HSE03 predicts that the (010) surface of In2GaAs2Sb (Imm2) (13.1 Å film) has a calculated smallest direct gap of 0.879 eV.